| Crystal | Space group | Case | Theory | Remark | Result |
|---|---|---|---|---|---|
| TaNb2AsO10 | Cm, No. 8 | 8 GPa | DFT-PBEsol | doubtful | CBM effective mass 1.57 m₀ |
| Li2Lu2Pd2SnSi | R3m, No. 160 | - | DFT (LDA) | - | harmonic average of the effective mass of holes over crystal directions 0.236 m₀ |
| ordered Ge0.375Sn0.375Si0.25 | Cm, No. 8 | (001)-plane biaxial strain: +1% | GFN1-xTB (tight binding) | - | mean atomic volume 27 Å^3/atom |
| MgC2 | P42/mnm, No. 136 | (001)-plane biaxial strain: +0.8% | MS2 | - | median ħω of optical transitions 6.963 eV; total energy per atom referenced to zero strain 1.012 meV/atom; avg. in-plane stress (+ = tension) 1.851 GPa |
| Cu2In3Sn2 | C2/m, No. 12 | - | HSE12 | - | mean atomic volume 22 Å^3/atom |
| HZn2PS5 | P-1, No. 2 | - | DFT-PBEsol | - | mean atomic volume 20 Å^3/atom |
| Ca4TiN4 | P-1 | -3% uniaxial strain along [001], other dimensions held | DFT-PBEsol | - | harmonic average of the effective mass of holes over crystal directions 1.316 m₀; total energy per atom referenced to zero strain 6.274 meV/atom; σ_uniaxial (tensile > 0) -4.156 GPa |
| BaCaGeS4 | P21/m | -3% uniaxial strain along [100] | DFT-r2SCAN | - | CBM effective mass 0.87 m₀ |
| NaCl3 | R-3m, No. 166 | - | DFT-r2SCAN | - | CBM effective mass 0.69 m₀ |
| SiCl4 | C2/c, No. 15 | - | HSE06+D3 | - | calculated lowest direct bandgap 7.252 eV; median ħω of optical transitions 12.13 eV |
| HfPtS4 | P1, No. 1 | - | DFT (LDA) | - | calculated lowest direct bandgap 0.857 eV |
| Al5N2P2As | I-4m2, No. 119 | - | PET-OMat-S (machine-learned potential) | without LO-TO splitting | highest-frequency Γ mode without LO–TO splitting 548 cm^-1 |
| Nb3Cu4 | I4/mmm | - | DFT-PBEsol | - | mean atomic volume 14 Å^3/atom |
| Y4Co3Zn | Pmm2, No. 25 | - | MACE-MPA-0 (machine-learned potential) | - | mean atomic volume 21 Å^3/atom |
| Na3ReO4 | Imm2, No. 44 | - | DFT-PBEsol | - | enthalpy of formation -1.5 eV per atom |
| KMn3O6 | C2/m, No. 12 | - | DFT-r2SCAN | - | enthalpy of formation -2.1 eV per atom |
| NaLiLuSbS4 | P2/m, No. 10 | - | DFT-HSE06 | - | mean atomic volume 21 Å^3/atom |
| VSnGe | P3112, No. 151 | - | PET-OMat-S (machine-learned potential) | - | isotropic shear modulus μ (Hill approximation) 64.60 GPa; Young's modulus E in the Hill approximation 164.5 GPa; C11 182.0 GPa; C12 65.86 GPa; C13 91.23 GPa; C33 250.7 GPa |
| Mg4Bi2O | I4/mmm, No. 139 | - | DFT-PBEsol | - | enthalpy of formation -0.9 eV per atom |
| AlRhCu2Ni2 | Imm2 | - | HISS | - | mean atomic volume 12 Å^3/atom |
| Fe5Ga4Si | P4/mmm, No. 123 | - | DFT-PBEsol | - | mean atomic volume 11 Å^3/atom |
| Y5ScPt3Pd3 | Imm2, No. 44 | - | r2SCAN+SOC | - | enthalpy of formation -1.1 eV per atom |
| Nd2Ru2Al2C | C2/m, No. 12 | - | DFT-PBEsol | - | electronic DOS in a window of about ±0.2 eV centered on the Fermi energy 1.692 states/eV per atom; spin polarisation near the Fermi level 63.77 %; max. atomic spin moment ms 3.126 Bohr magnetons |
| tetragonal MoO2 | - | (110)-plane biaxial strain: +1.5% | DFT-HSE06 | - | magnetization M 0.7 μB per atom |
| ZnGaSiN3 | Cc, No. 9 | - | MACE-MPA-0 (machine-learned potential) | - | bulk modulus B0 177 GPa |
| Ba2Sr4TiO8 | I4/mmm, No. 139 | - | WC | - | mean atomic volume 18 Å^3/atom |
| AlSCl | R3m, No. 160 | uniaxial strain ε = +1.6% along [11-20] | PET-OMAD-S+D3(BJ) (machine-learned potential) | - | total energy per atom referenced to zero strain 1.329 meV/atom; σ_uniaxial (tensile > 0) 1.208 GPa |
| 1T-TiS2 | - | under uniaxial strain of +2% in the [0001] direction, other dimensions fixed | GFN1-xTB (tight binding) | doubtful: it relaxed to a cell whose proportions differ from the given one's by over 8% | electronic DOS in a window of about ±0.2 eV centered on the Fermi energy 1.604 states/eV per atom; average vF 0.495 10⁵ m/s; total energy per atom referenced to zero strain 1.081 meV/atom; σ_uniaxial (tensile > 0) 1.272 GPa |
| Hf2ZrSe4Te2 | P-3m1, No. 164 | +1.5% biaxial (0001) strain at constant perpendicular cell length | r2SCAN+D3(BJ) | - | total energy per atom referenced to zero strain 4.206 meV/atom; avg. in-plane stress (+ = tension) 1.749 GPa |
| Ni5Au2Sb | I4/mmm | - | DFT-PBEsol | - | mean atomic volume 13 Å^3/atom |
| EuCu2Al | R-3m, No. 166 | - | DFT-HSE06 | - | electronic DOS in a window of about ±0.2 eV centered on the Fermi energy 0.369 states/eV per atom; spin polarisation near the Fermi level -1.53 %; C13 20.63 GPa; C33 68.84 GPa; max. atomic spin moment ms 6.976 Bohr magnetons; VRH Poisson's ratio 0.297 |
| Cs4KCuO2Se | P4/mmm, No. 123 | - | DFT-r2SCAN | - | CBM effective mass 0.51 m₀ |